Relaxed structures from a DFT study of C on O's site in a stack of monoclinic HfO2(001) between Ti3AlC(001) electrodes

They can include metastable forms and reference structures, such as a clean host or a free molecule. Learned potentials proposed many of the starting structures, and made any amorphous part.

A periodic cell (Al24C17Hf60O119Ti56, net moment 1.9 μB), relaxed in r2SCAN:
276
Lattice="11.465 0 0 0.1213 11.555 0 -0.1703 -0.0264 27.0617" pbc="T T T"
Al 5.255 0.067 0.019
Ti 5.595 3.137 0.005
Ti 2.578 6.082 0.034
Al 8.351 8.872 0.035
Al 10.987 0.053 0.052
Al 8.273 3.133 0.231
Al 5.416 5.814 0.231
Al 2.504 8.821 0.178
Ti 1.059 1.594 1.833
Ti 6.85 10.244 1.835
Ti 3.89 1.589 1.852
Ti 1.096 4.438 1.875
Ti 9.702 7.332 1.946
C 2.444 0.132 1.965
C 8.189 0.126 2.026
Ti 6.738 1.544 2.016
Ti 3.905 4.418 2.035
Ti 1.048 7.287 2.048
Ti 6.881 7.379 2.007
C 5.414 8.783 2.019
C 11.151 8.787 2.023
Ti 9.703 10.217 1.99
Ti 4.02 10.252 2.011
Ti 9.652 1.561 2.057
C 5.358 3.014 2.099
C 11.095 3.01 2.057
Ti 9.729 4.503 2.134
C 2.519 5.895 2.107
C 8.261 5.9 2.1
Ti 3.984 7.319 2.143
Ti 1.112 10.247 2.075
Ti 6.813 4.464 2.247
Ti 8.104 0.038 4.106
Al 5.322 0.115 4.118
Al 11.062 0.136 4.088
Ti 2.52 0.227 4.069
Al 2.495 2.998 4.133
Ti 11.216 3.055 4.149
Ti 11.07 8.698 4.121
Al 2.557 8.772 4.114
Al 8.28 8.781 4.128
Ti 5.511 8.868 4.112
Ti 5.268 2.911 4.186
Al 8.241 2.985 4.167
Ti 2.44 5.779 4.182
Al 5.39 5.899 4.186
Al 11.131 5.89 4.181
Ti 8.331 5.99 4.221
Ti 1.125 10.225 6.042
Ti 9.665 1.527 6.132
C 2.465 0.11 6.164
C 8.2 0.101 6.191
C 11.093 2.993 6.249
Ti 6.828 4.431 6.199
Ti 3.975 7.338 6.161
C 5.425 8.777 6.192
C 11.15 8.771 6.23
Ti 9.699 10.178 6.168
Ti 4.053 10.27 6.212
Ti 6.724 1.475 6.293
Ti 1.095 1.596 6.277
C 5.381 2.983 6.29
Ti 3.909 4.403 6.282
Ti 9.729 4.483 6.272
C 2.531 5.89 6.288
Ti 1.058 7.287 6.299
Ti 6.891 7.372 6.303
Ti 3.914 1.543 6.393
C 8.257 5.892 6.378
Ti 9.695 7.347 6.431
Ti 6.873 10.211 6.376
Ti 1.094 4.428 6.469
Al 8.276 2.911 8.05
Al 2.554 8.879 8.036
Al 11.037 0.025 8.06
Al 5.394 5.862 8.117
Ti 2.264 -0.009 8.272
Ti 8.29 0.165 8.302
Al 2.576 3.046 8.309
Al 11.089 5.856 8.28
Ti 5.369 8.604 8.274
Al 5.3 0.052 8.361
Ti 11.092 2.731 8.384
Ti 5.327 3.197 8.374
Ti 2.644 6.157 8.431
Al 8.392 8.935 8.413
Ti 11.304 8.956 8.364
Ti 8.251 5.501 8.531
O 3.583 3.198 9.909
O 2.466 0.718 10.011
O 10.371 5.811 9.982
O 5.757 8.247 10.138
O 8.065 0.898 10.155
O 0.239 2.327 10.32
O 11.279 8.565 10.277
O 5.271 11.433 10.293
O 2.562 6.69 10.441
O 7.593 4.812 10.462
Hf 6.436 6.425 10.906
Hf 1.816 8.505 10.904
Hf 4.063 1.531 11.018
Hf 10.985 4.083 10.989
Hf 7.792 2.833 11.086
Hf 8.843 10.905 11.135
Hf 3.227 4.925 11.237
Hf 0.866 0.603 11.273
O 5.851 2.474 11.434
Hf 10.173 7.31 11.399
Hf 5.452 9.742 11.411
O 10.423 0.06 11.736
O 1.27 4.63 11.714
O 8.156 7.169 11.683
O 3.51 9.353 11.679
O 9.633 3.06 12.135
O 5.124 5.345 12.06
O 7.371 10.004 12.255
O 2.762 0.729 12.43
O 0.587 7.562 12.407
O 3.589 3.133 12.539
O 1.261 10.131 12.469
O 10.445 5.541 12.6
O 8.138 0.862 12.655
O 5.882 7.819 12.659
O 9.732 8.742 12.887
O 0.505 1.638 13.034
O 7.407 3.866 12.981
O 2.911 6.034 13.12
O 5.118 10.812 13.168
Hf 5.457 3.516 13.446
Hf 9.99 1.188 13.543
Hf 3.093 10.417 13.545
Hf 0.907 5.8 13.596
Hf 7.751 8.14 13.553
Hf 9.101 4.504 13.906
Hf 0.025 9.116 13.935
Hf 2.28 2.187 13.984
Hf 4.571 6.825 13.953
Hf 6.922 11.468 13.96
O 5.86 1.707 14.243
O 1.361 3.97 14.326
O 3.613 8.605 14.302
O 8.348 6.383 14.374
O 10.615 10.96 14.355
O 10.025 2.85 14.81
O 5.422 5.097 14.8
O 0.973 7.443 14.921
O 7.818 9.77 14.884
O 3.131 0.459 14.966
O 8.512 0.75 15.199
O 3.928 3.047 15.167
O 10.886 5.363 15.189
O 6.325 7.687 15.215
O 1.664 9.999 15.169
O 7.974 4.128 15.618
O 1.176 1.858 15.745
O 10.323 8.726 15.66
O 3.598 6.556 15.819
O 5.931 11.182 15.8
Hf 4.816 1.388 16.146
Hf 0.301 3.697 16.151
Hf 7.27 5.99 16.238
Hf 2.572 8.301 16.166
Hf 9.52 10.61 16.155
Hf 8.562 2.403 16.523
Hf 4.031 4.696 16.533
Hf 1.65 0.072 16.591
Hf 6.332 9.315 16.571
Hf 10.81 6.961 16.662
O 6.544 2.115 16.916
O 2.059 4.422 16.898
O 4.311 9.105 16.906
O 11.242 11.281 16.969
O 10.447 2.642 17.381
C 8.967 6.17 17.445
O 3.556 0.383 17.549
O 5.91 4.995 17.527
O 8.23 9.612 17.545
O 1.32 7.306 17.561
O 8.834 0.527 17.773
O 4.288 2.834 17.772
O 11.367 5.081 17.823
O 6.583 7.541 17.82
O 2.069 9.783 17.835
O 1.286 1.136 18.385
O 8.196 3.428 18.365
O 3.682 5.701 18.421
O 10.528 8.243 18.352
O 5.961 10.344 18.424
Hf 10.714 0.931 18.734
Hf 6.196 3.152 18.727
Hf 1.691 5.465 18.775
Hf 8.535 7.746 18.795
Hf 3.973 10.078 18.778
Hf 9.72 4.636 19.004
Hf 3.026 1.824 19.164
Hf 5.387 6.486 19.189
Hf 0.778 8.807 19.202
Hf 7.703 11.084 19.169
O 6.626 1.328 19.526
O 2.069 3.596 19.51
O 4.352 8.238 19.549
O 11.39 10.661 19.648
O 10.788 2.552 20.04
O 3.9 0.161 20.148
O 1.686 7.13 20.143
O 6.316 4.803 20.202
O 9.335 6.345 20.155
O 8.596 9.475 20.234
O 9.248 0.465 20.343
O 4.715 2.768 20.348
O 0.194 5.081 20.431
O 7.011 7.352 20.429
O 2.484 9.675 20.542
O 8.792 3.961 20.9
O 6.619 10.82 21.015
O 1.945 1.495 21.071
O 4.355 6.183 21.06
O 11.188 8.483 21.051
Hf 5.535 1.032 21.314
Hf 0.974 3.334 21.261
Hf 3.378 7.948 21.414
Hf 10.286 10.336 21.37
Hf 7.905 5.69 21.521
Hf 9.245 2.138 21.609
Hf 4.852 4.343 21.79
Hf 0.175 6.66 21.787
Hf 7.121 9.026 21.804
Hf 2.464 11.258 21.893
O 2.82 3.956 22.1
O 7.277 1.713 22.172
O 5.09 8.757 22.203
O 0.517 10.935 22.397
O 11.089 2.402 22.56
O 2.052 6.886 22.662
O 4.23 0.05 22.777
O 9.707 5.854 22.782
O 9.072 9.237 22.806
O 9.551 0.267 22.905
O 5.018 2.463 22.902
O 6.666 4.649 22.929
O 7.41 7.241 22.979
O 0.575 4.743 23.072
O 2.836 9.338 23.29
O 8.851 3.139 23.539
O 11.285 7.745 23.648
O 4.411 5.384 23.657
O 6.788 10.108 23.669
O 1.94 0.737 23.894
Hf -0.074 0.853 23.916
Hf 2.486 4.888 23.887
Hf 6.954 2.588 24.031
Hf 4.799 9.821 24.027
Hf 10.388 4.169 24.148
Hf 9.262 7.472 24.064
Hf 3.775 1.593 24.337
Hf 8.655 10.732 24.364
Hf 6.078 6.258 24.469
Hf 1.597 8.137 24.469
O 5.301 8.08 24.939
O 7.616 0.861 24.957
O 2.661 3.238 25.025
O 11.177 2.569 25.099
O 8.039 6.231 25.134
O 2.216 6.395 25.175
O 5.364 2.403 25.309
O 10.578 11.292 25.302
O 4.344 11.429 25.399
O 9.075 8.934 25.469
Al 2.389 3.045 26.939
Ti 2.501 11.446 26.936
Ti 7.895 0.407 26.985
Ti 10.846 3.017 26.983
Ti 7.973 5.731 27.016
Al 10.867 5.816 26.951
Ti 5.124 8.491 26.979
Ti 10.982 8.733 26.983

A periodic cell (Al24C17Hf60O119Ti56), relaxed in HSE06:
276
Lattice="11.465 0 0 0.1213 11.555 0 -0.1703 -0.0264 27.0617" pbc="T T T"
Al 5.261 0.082 0.029
Ti 5.586 3.149 0.021
Ti 11.212 8.764 0.015
Al 10.998 0.053 0.072
Ti 2.568 6.099 0.061
Al 8.361 8.866 0.059
Al 2.5 8.829 0.215
Al 8.264 3.153 0.262
Al 5.415 5.825 0.257
Ti 1.052 1.611 1.839
Ti 3.889 1.603 1.849
Ti 6.85 10.261 1.833
Ti 1.091 4.452 1.883
C 8.181 0.136 2.039
C 2.438 0.155 1.993
Ti 6.739 1.567 2.032
Ti 3.892 4.426 2.031
Ti 9.702 7.346 1.971
Ti 6.875 7.397 2.009
C 5.409 8.804 2.039
Ti 9.701 10.244 1.99
Ti 4.026 10.28 2.028
Ti 9.648 1.575 2.082
C 5.353 3.031 2.107
C 11.089 3.025 2.068
Ti 9.725 4.519 2.147
C 2.516 5.911 2.118
C 8.256 5.917 2.118
Ti 1.047 7.306 2.081
C 11.142 8.81 2.066
Ti 1.125 10.257 2.117
Ti 3.985 7.332 2.155
Ti 6.802 4.484 2.257
Ti 8.1 0.049 4.102
Al 5.323 0.135 4.12
Al 11.061 0.152 4.095
Ti 2.53 0.25 4.076
Al 2.491 3.011 4.135
Ti 11.049 8.72 4.134
Al 2.555 8.783 4.12
Al 8.275 8.799 4.127
Ti 5.522 8.9 4.113
Ti 5.251 2.922 4.182
Al 8.234 3 4.166
Ti 11.222 3.067 4.153
Ti 2.432 5.77 4.179
Al 5.381 5.916 4.184
Al 11.128 5.907 4.182
Ti 8.336 6.015 4.226
Ti 1.121 10.238 6.034
Ti 9.666 1.535 6.122
Ti 3.966 7.357 6.149
C 2.458 0.13 6.158
C 8.198 0.117 6.176
C 11.085 3.017 6.238
Ti 6.824 4.444 6.178
C 5.418 8.794 6.175
C 11.146 8.78 6.226
Ti 9.69 10.189 6.168
Ti 4.055 10.292 6.201
Ti 6.721 1.488 6.278
Ti 1.077 1.609 6.285
C 5.379 2.994 6.276
Ti 3.904 4.415 6.279
Ti 9.722 4.504 6.26
C 2.526 5.899 6.259
Ti 1.057 7.296 6.289
Ti 6.888 7.399 6.287
Ti 3.914 1.558 6.394
C 8.244 5.912 6.365
Ti 9.691 7.357 6.436
Ti 6.864 10.233 6.364
Ti 1.087 4.441 6.477
Al 11.039 0.019 8.045
Al 8.266 2.917 8.008
Al 2.547 8.892 8.004
Al 5.398 5.888 8.079
Ti 5.361 8.625 8.243
Ti 2.265 -0.004 8.257
Al 5.302 0.064 8.344
Ti 8.293 0.175 8.271
Ti 11.091 2.706 8.345
Al 2.561 3.032 8.28
Al 11.088 5.876 8.266
Ti 11.308 8.959 8.347
Ti 5.278 3.253 8.35
Ti 2.652 6.197 8.357
Al 8.388 8.958 8.387
Ti 8.25 5.487 8.498
O 3.586 3.231 9.895
O 2.465 0.743 9.983
O 10.398 5.808 9.98
O 8.089 0.958 10.12
O 5.721 8.239 10.104
O 11.295 8.541 10.25
O 0.232 2.33 10.291
O 5.272 11.438 10.289
O 7.584 4.813 10.445
O 2.558 6.652 10.374
Hf 6.447 6.435 10.877
Hf 1.827 8.484 10.885
Hf 4.068 1.54 10.991
Hf 10.991 4.079 10.973
Hf 7.791 2.868 11.077
Hf 8.828 10.959 11.11
Hf 0.866 0.6 11.241
Hf 3.247 4.933 11.252
O 5.854 2.474 11.448
Hf 10.188 7.303 11.389
Hf 5.463 9.735 11.393
O 10.426 0.049 11.73
O 1.282 4.623 11.706
O 8.166 7.17 11.662
O 3.52 9.332 11.668
O 9.636 3.069 12.126
O 5.138 5.356 12.059
O 7.387 10.007 12.236
O 2.77 0.727 12.404
O 0.602 7.55 12.388
O 3.599 3.134 12.531
O 1.277 10.113 12.46
O 8.15 0.855 12.649
O 10.46 5.532 12.593
O 5.9 7.82 12.641
O 9.749 8.692 12.908
O 0.511 1.629 13.011
O 7.416 3.861 12.976
O 2.923 6.036 13.093
O 5.128 10.801 13.147
Hf 5.47 3.501 13.444
Hf 10.004 1.175 13.536
Hf 7.769 8.129 13.542
Hf 3.106 10.408 13.527
Hf 0.917 5.79 13.584
Hf 9.113 4.498 13.908
Hf 4.591 6.822 13.949
Hf 0.038 9.108 13.932
Hf 2.283 2.179 13.972
Hf 6.929 11.456 13.956
O 5.871 1.696 14.248
O 1.376 3.966 14.328
O 3.628 8.599 14.3
O 8.347 6.368 14.371
O 10.622 10.947 14.352
O 10.027 2.837 14.806
O 5.419 5.085 14.795
O 0.978 7.434 14.908
O 7.82 9.756 14.877
O 3.129 0.453 14.951
O 8.522 0.734 15.194
O 3.937 3.029 15.165
O 10.898 5.349 15.182
O 6.332 7.668 15.21
O 1.681 9.986 15.163
O 7.98 4.114 15.612
O 1.175 1.845 15.725
O 10.341 8.721 15.663
O 3.592 6.537 15.794
O 5.927 11.162 15.782
Hf 4.822 1.371 16.142
Hf 0.307 3.683 16.146
Hf 7.278 5.972 16.239
Hf 2.581 8.287 16.157
Hf 9.528 10.595 16.153
Hf 8.561 2.388 16.526
Hf 4.032 4.685 16.532
Hf 1.652 0.063 16.587
Hf 6.334 9.3 16.573
Hf 10.813 6.949 16.663
O 6.548 2.092 16.928
O 2.063 4.398 16.908
O 4.317 9.077 16.918
O 11.247 11.273 16.97
O 10.446 2.639 17.384
C 8.974 6.157 17.448
O 3.553 0.375 17.543
O 5.909 4.984 17.528
O 8.229 9.604 17.541
O 1.321 7.3 17.556
O 8.846 0.514 17.773
O 4.299 2.821 17.776
O 11.373 5.073 17.819
O 6.594 7.528 17.826
O 2.081 9.774 17.835
O 10.531 8.229 18.349
O 1.29 1.138 18.371
O 8.196 3.419 18.36
O 3.684 5.706 18.404
O 5.962 10.347 18.405
Hf 10.722 0.921 18.734
Hf 6.2 3.14 18.734
Hf 1.698 5.452 18.772
Hf 8.544 7.731 18.802
Hf 3.98 10.066 18.779
Hf 9.721 4.624 18.998
Hf 3.028 1.816 19.167
Hf 5.388 6.476 19.199
Hf 0.782 8.799 19.2
Hf 7.702 11.075 19.172
O 2.085 3.594 19.532
O 6.641 1.324 19.551
O 4.366 8.235 19.572
O 11.397 10.653 19.651
O 3.897 0.155 20.146
O 10.792 2.527 20.06
O 1.68 7.119 20.142
O 6.308 4.791 20.209
O 9.334 6.324 20.158
O 8.585 9.466 20.234
O 9.252 0.447 20.344
O 4.723 2.748 20.362
O 0.2 5.061 20.429
O 7.016 7.331 20.443
O 2.488 9.659 20.556
O 8.789 3.942 20.9
O 11.184 8.471 21.032
O 6.598 10.793 20.997
O 1.937 1.481 21.062
O 4.341 6.161 21.052
Hf 5.535 1.012 21.325
Hf 0.976 3.318 21.27
Hf 3.374 7.93 21.422
Hf 10.288 10.318 21.365
Hf 7.915 5.673 21.538
Hf 9.238 2.12 21.618
Hf 4.851 4.331 21.806
Hf 0.169 6.646 21.779
Hf 7.105 9.01 21.815
Hf 2.448 11.252 21.904
O 2.826 3.928 22.133
O 7.278 1.67 22.21
O 5.077 8.726 22.239
O 0.507 10.924 22.415
O 11.079 2.397 22.585
O 2.041 6.865 22.665
O 4.209 0.042 22.784
O 9.701 5.845 22.8
O 9.058 9.24 22.801
O 9.553 0.254 22.904
O 5.032 2.446 22.922
O 6.662 4.641 22.94
O 7.421 7.231 22.999
O 0.576 4.733 23.075
O 2.822 9.32 23.324
O 8.843 3.121 23.544
O 11.275 7.75 23.601
O 6.761 10.127 23.649
O 4.415 5.398 23.659
Hf -0.088 0.84 23.939
O 1.929 0.756 23.877
Hf 2.488 4.906 23.894
Hf 4.774 9.812 24.049
Hf 6.956 2.565 24.061
Hf 10.392 4.138 24.147
Hf 9.279 7.469 24.102
Hf 8.63 10.726 24.334
Hf 3.762 1.602 24.35
Hf 6.089 6.269 24.481
Hf 1.549 8.125 24.49
O 7.616 0.831 25.017
O 2.661 3.252 25.036
O 5.321 8.092 24.983
O 11.162 2.552 25.126
O 8.041 6.225 25.163
O 2.232 6.408 25.203
O 5.358 2.406 25.332
O 10.511 11.307 25.324
O 8.93 8.964 25.431
O 4.336 11.442 25.405
Ti 7.936 0.458 27.044
Al 2.381 3.063 26.954
Ti 10.829 3.051 26.996
Ti 7.965 5.747 27.046
Al 10.87 5.858 26.967
Ti 5.126 8.504 27.015
Ti 2.501 11.447 26.981
